Calculated properties

With r2SCAN+rVV10, we obtain for the 99Ru Mössbauer spectrum of vacancy-ordered double perovskite RuCs₂Br₆ an isomer shift against Ru metal (Ru) of -0.47 mm/s, a quadrupole coupling (Ru) of 1.60 mm/s, a field gradient Vzz (Ru) of 20.6 ×10²¹ V/m² and a field gradient's asymmetry (Ru) of 0.01.
Calculations on the 99Ru Mössbauer spectrum of RhRuNbMg [F4̄3m] with r2SCAN yield an isomer shift against Ru metal (Ru) of -0.20 mm/s and a quadrupole coupling (Ru) of 0.00 mm/s.
Calculations on the 99Ru Mössbauer spectrum of Ru₂CaSiAs [I4mm] with r2SCAN yield an isomer shift against Ru metal (Ru) of -0.45 mm/s, a quadrupole coupling (Ru) of 0.35 mm/s, a field gradient Vzz (Ru) of 4.48 ×10²¹ V/m² and a field gradient's asymmetry (Ru) of 0.74.
Calculations on the 99Ru Mössbauer spectrum of VRuSrO₆ [P3] with r2SCAN yield an isomer shift against Ru metal (Ru) of 0.05 mm/s and a quadrupole coupling (Ru) of 0.12 mm/s.
With r2SCAN, we obtain for the 99Ru Mössbauer spectrum of RuNbTi₄ [C2/m] an isomer shift against Ru metal (Ru) of 0.17 mm/s, a quadrupole coupling (Ru) of 0.39 mm/s, a field gradient Vzz (Ru) of 5.06 ×10²¹ V/m² and a field gradient's asymmetry (Ru) of 0.57.
Calculations on the 99Ru Mössbauer spectrum of Sn₂Ru₂SrB [P4/mmm] with r2SCAN yield an isomer shift against Ru metal (Ru) of -0.51 mm/s, a quadrupole coupling (Ru) of 0.34 mm/s, a field gradient Vzz (Ru) of 4.41 ×10²¹ V/m² and a field gradient's asymmetry (Ru) of 0.51.
With r2SCAN, we obtain for the 99Ru Mössbauer spectrum of V2RuIr [Amm2] an isomer shift against Ru metal (Ru) of 0.02 mm/s, a quadrupole coupling (Ru) of -0.17 mm/s, a field gradient Vzz (Ru) of -2.22 ×10²¹ V/m² and a field gradient's asymmetry (Ru) of 0.59.
Calculations on the 99Ru Mössbauer spectrum of Rh₃RuLa₂Si₄ [P4̄m2] with r2SCAN yield an isomer shift against Ru metal (Ru) of -0.30 mm/s, a quadrupole coupling (Ru) of 0.07 mm/s, a field gradient Vzz (Ru) of 0.92 ×10²¹ V/m² and a field gradient's asymmetry (Ru) of 0.00.
With r2SCAN, we obtain for the 99Ru Mössbauer spectrum of Ru₄YbB₄ [I4₁/acd] an isomer shift against Ru metal (Ru) of -0.22 mm/s, a quadrupole coupling (Ru) of -0.50 mm/s, a field gradient Vzz (Ru) of -6.39 ×10²¹ V/m² and a field gradient's asymmetry (Ru) of 0.50.
Calculations on the 99Ru Mössbauer spectrum of RuTc [P6̄m2] with r2SCAN yield an isomer shift against Ru metal (Ru) of 0.06 mm/s, a quadrupole coupling (Ru) of -0.18 mm/s, a field gradient Vzz (Ru) of -2.36 ×10²¹ V/m² and a field gradient's asymmetry (Ru) of 0.00.
Calculations on the 99Ru Mössbauer spectrum of SnRu₂Si [P4/mmm] with r2SCAN yield an isomer shift against Ru metal (Ru) of -0.58 mm/s, a quadrupole coupling (Ru) of 0.16 mm/s, a field gradient Vzz (Ru) of 2.03 ×10²¹ V/m² and a field gradient's asymmetry (Ru) of 0.00.
Calculations on the 99Ru Mössbauer spectrum of GaPdRuSc [F4̄3m] with r2SCAN yield an isomer shift against Ru metal (Ru) of -0.57 mm/s and a quadrupole coupling (Ru) of 0.00 mm/s.